First-principles data

Crystal, Space group, Method, Density of states within about 0.2 eV of the Fermi level [states/eV per atom]
tetragonal BaRu2Sb2, #139, PBEsol+SOC, 0.395
Hf3TaC4, Cmmm, DFT-r2SCAN, 0.171